{"compound": "TiNi3Si8", "space_group": "R-3m", "system": "Pd substituting for Ni (site 2 of 2), 1 in 12", "method": "r2SCAN+rVV10", "mean density of states in a window of roughly ±0.4 eV centred on E_F [states/eV per atom]": 0.357}